{"compound": "CH3CH2I* decomposition to C2H5* + I* over Ru(0001) in the presence of coadsorbed ethylcyclopentadienyl (EtCp) at 1.9 nm⁻²", "system": "simulation cell of 1.59 nm² in the surface plane", "method": "optB88-vdW//rev-vdW-DF2", "remark": "not checked against measurements", "energy of reaction with all species adsorbed separately [eV]": -1.29}
{"compound": "CoSi2", "space_group": "Fm-3m", "system": "randomly placed Ag atoms on Co sites, 2.9 per 100 lattice sites, or 9% of the Co sites, atoms at rest, averaged over directions", "method": "LDA + Kubo-Greenwood on PBEsol geometries", "remark": "the extrapolation to zero broadening is over 20% unsure", "residual resistivity ρ_0 [uOhm cm]": 8.4, "ratio of residual resistivity ρ_0 to defect content [μΩ cm per % of sites]": 2.9}
{"compound": "shorted W(110)/w-Al0.67Sc0.33N(0001)/Al(111) stack, listed bottom/film/top", "system": "8 cation planes thick, ordered alloy with zigzag chains of the rarer cation, bcc W and fcc Al strained to fit the film, abrupt single-domain model, polarized away from the top interface, planes counted from the interface that the polarization points away from", "method": "r²SCAN+rVV10", "remark": "not checked against measurements; an electrode reconstructed", "mean net Bader charge on the cations of cation layer 1 [e]": 2.22, "mean net Bader charge on the cations of cation layer 2 [e]": 2.23, "mean net Bader charge on the cations of cation layer 3 [e]": 2.22, "mean net Bader charge on the cations of cation layer 4 [e]": 2.22, "mean net Bader charge on the cations of cation layer 5 [e]": 2.23, "mean net Bader charge on the cations of cation layer 6 [e]": 2.22}
{"compound": "Al at the Si site near the SiO2-on-Al0.25Ga0.75N polar-face interfaces", "system": "3.8 Å from the N-face Al0.25Ga0.75N (000-1) interface (interface 2) into the amorphous SiO2, bonded to 4 O", "method": "HSE06 hybrid DFT", "remark": "one site in one model; this method missed its lab check; includes rebonding", "E_T,vert(0→-1) − E_V(Al0.25Ga0.75N) [eV]": 1.98, "reorganisation energy released in charge state -1 after vertical charge transition from 0 [eV]": 1.55, "ΔQ (0/-1) [amu^½ Å]": 6.4}
{"compound": "three-N-backbonded Ga dangling bond plus SH near the interface between Si3N4 and the polar faces of GaN", "system": "depth 0.6 Å in the GaN, Ga-polar (0001) face against Si3N4, interface 1", "method": "HSE06 hybrid DFT", "remark": "one site in one model; the site was built around H, so may be tight; a lower structure may be missing; the passivant also bonds to other atoms; a nearby site is lower; a lower state of another sort isn't counted; the defect moves or rebonds away from this site; its depth differs with its charge; not checked against measurements", "passivation reaction energy (negative if exothermic) exchanging atoms with orthorhombic S8 and H2 molecules (Fermi level at mid-gap of GaN) [eV]": -0.06, "ΔE_pass for H2S → 1/2 H2 passivation (exothermic < 0), E_F at midgap of GaN [eV]": 0.37}
{"compound": "β-Si3N4", "space_group": "P63/m", "system": "Si on N's site next to Ti on Si's site, charge 0, spin 1/2, on the N site with 3 Si at a mean 1.73 Å, about Cs symmetry, nucleus: Ti with 4 N at 2.15 to 2.52 Å and 1 Si at 2.32 Å, part of the defect and with the most spin", "method": "HSE06 hybrid DFT", "remark": "not checked against measurements", "e²qQ/h of ⁴⁷Ti [MHz]": 66.3, "η": 0.69}
{"compound": "Si dangling bond (backed by three N) with P in place of the Si near the interface of SiO2 on Si3N4 (model 2)", "system": "in the amorphous Si3N4, 2.3 Å away from interface 1", "method": "HSE06 hybrid DFT", "remark": "one site in one model; the defect moves or rebonds away from this site; its depth differs with its charge", "M_tot (spin) for charge state -2 [μ_B]": 0.00, "d(P–H), shortest bond of the P atom, q = -2 [Å]": 1.405, "IAO charge on the phosphorus atom (q = -2) [e]": 0.71}
{"compound": "triclinic ordered GeSe0.75S0.25", "space_group": "P-1", "system": "W interstitial defect (W_i), chemically ordered alloy", "method": "r²SCAN+rVV10 with HSE06 band edges", "remark": "a lower state may be missing; a charge may not be stable", "zero-phonon line (ZPL) for electron capture at q = +1 [eV]": 0.83}
{"compound": "c-boron nitride", "system": "Li atom occupying a B lattice site (Li_B)", "method": "r2SCAN meta-GGA", "remark": "the spin is unsure", "number of unpaired electrons (q = +1)": 3, "number of unpaired electrons (q = 0)": 2, "number of unpaired electrons (q = -1)": 1, "number of unpaired electrons (q = -2)": 0.0, "local magnetic moment on the Li atom in charge state +1, within its PAW sphere [μ_B]": 0.14, "local magnetic moment on the Li atom in charge state 0, within its PAW sphere [μ_B]": 0.09}
{"compound": "gas-phase reaction Ru(EtCp)(dmpd) + Si(NH2)4 → Ru(EtCp)(NH2) + Si(NH2)3(CH(C(CH2)(CH3))2)", "system": "second reactant: a molecular model of an amino group; surface modeled: silicon nitride; dmpd: 2,4-dimethylpentadienyl", "method": "r²SCAN-D4//ωB97X-D3(BJ)", "remark": "not checked against measurements; another of the model's groups binds in the highest saddle, which may lie too low", "singlet TS enthalpy at 298 K with respect to the isolated reactants (step 2 of 2) [kJ mol⁻¹]": 220.5}
{"compound": "monoclinic hafnia", "space_group": "P21/c", "system": "C–Ba defect pair (C_O–Ba_Hf), charge +1, spin 1/2, on the O site with 3 Hf at a mean 2.08 Å, about C1 symmetry, nucleus: Hf with 7 O at 2.03 to 2.24 Å and 1 C at 2.46 Å, 2.46 Å from the atom with the most spin", "method": "HSE06 hybrid DFT", "remark": "this charge is never the stable one; the isotropic part lacks core polarization", "¹⁷⁷Hf isotropic hyperfine parameter a_iso [MHz]": -14.3, "¹⁷⁷Hf anisotropic hyperfine parameter b (A∥ = a + 2b) [MHz]": 2.17}
{"compound": "Hf/C co-substituted B1-AlN (Hf on 2.08% of cation sites, C on 2.08% of anion sites)", "system": "fully relaxed, single Al47HfCN47 SQS", "method": "DFT (PBEsol)", "remark": "not checked against measurements", "lattice parameter a [Å]": 4.066}